Compound & Space group & System & Theory & Remark & Result \\
\hline
Ba$_{2}$InGaO$_{5}$ & Cm, No. 8 & - & DFT (PBEsol) & - & hole mass (harmonic mean over directions) 3.743 m_e \\
Ca$_{2}$TiO$_{4}$ & P4$_{1}$22, No. 91 & +1.5% axial strain along [001] at fixed cross-section & DFT (PBEsol) & - & hole mass (harmonic mean over directions) 1.990 m_e; energy relative to the unstrained cell 0.809 meV/atom; uniaxial stress, positive in tension 1.732 GPa \\
C5FeO5 & C2/c & -1% biaxial strain in the (001) plane & HSE06+D3 & doubtful & hole mass (harmonic mean over directions) 6.517 m_e \\
C$_{5}$H$_{8}$NO$_{3}$PS & P2$_{1}$/c, No. 14 & at 4.5 GPa & r²SCAN+D4 & - & hole mass (harmonic mean over directions) 3.283 m_e \\
MgAl$_{2}$O$_{4}$ spinel & Fd$\bar{3}$m, No. 227 & biaxially strained by -1.5% in the (110) plane & SCAN & - & hole mass (harmonic mean over directions) 1.874 m_e \\
Lu$_{2}$NiZnO$_{6}$ & C2/m, No. 12 & - & vdW-DF-cx & - & hole mass (harmonic mean over directions) 3.021 m_e \\
TlLaIn$_{2}$Cl$_{6}$ & R3, No. 146 & - & AM05 & - & hole mass (harmonic mean over directions) 2.148 m_e \\
ScOF & Pmmn, No. 59 & - & vdW-DF & doubtful & hole mass (harmonic mean over directions) 1.348 m_e \\